- CaCu7Mn4AlGe3Se16 (space group P1, no. 1): HSE06 hybrid DFT density 4.88 g/cm³, energy above competing phases 37 meV/atom
- Ni8Zn3Si13(111) (space group F-43m, no. 216), spin-unpolarized: r2SCAN meta-GGA surface energy 1.4 J/m²
- Ta4C3 (space group R3m, no. 160): r2SCAN meta-GGA formation energy -0.7 eV per atom
- CrTi23O48 (space group P1), (001) surface, on: anion: r2SCAN+U adsorption energy of CH3 on an anion -0.03 eV
- NiAl32Sb32 (space group P-43m, no. 215): HSE06 hybrid DFT theoretical band gap 1.2 eV
- Ti12GeW2O32 (space group Fmmm, no. 69): r2SCAN+rVV10 net magnetic moment 0.0 μB per atom
- C(110) (space group Immm, no. 71): r2SCAN+rVV10 surface energy 0.1 J/m² [experiment: C (graphite, P63/mmc): mean surface energy 0.11 J/m² (powder)]
- Sc3Zr2N4 (space group R-3m, no. 166): r2SCAN meta-GGA elongation of the equilibrium shape 1, flatness of the equilibrium shape 1.18, share of the equilibrium shape on its main form of face 76 %, mean surface energy of the equilibrium shape 1.47 J/m², formation energy of a 5 nm particle -1.698 eV per atom
- L12 TiPt3 (space group Pm-3m): r2SCAN meta-GGA net magnetic moment 0.0 μB per atom
- Sr3Zr2O5S2 (space group Cmc21, no. 36): HSE06 hybrid DFT theoretical band gap 3.7 eV
- Cs2Ag2TiTe4 (space group P42/mcm, no. 132): HSE06 hybrid DFT theoretical least direct gap 1.97 eV
- Ra2PbO4 (space group I4/mmm): HSE06 hybrid DFT volume 19 Å³ per atom
- TlHf4Zr2N7 (space group R-3m, no. 166): r2SCAN meta-GGA density 10.67 g/cm³, cohesive energy 6.86 eV/atom, states at Fermi level 0.177 per eV per atom
- ZnGe2P2 (space group I41/amd, no. 141): r2SCAN+rVV10 formation energy -0.2 eV per atom
- ordered PbSe0.5S0.5 (space group Amm2, no. 38): r2SCAN+rVV10 density 8.04 g/cm³, cohesive energy 3.63 eV/atom
- BaC3F (space group P-3m1, no. 164): r2SCAN meta-GGA net magnetic moment 0.0 μB per atom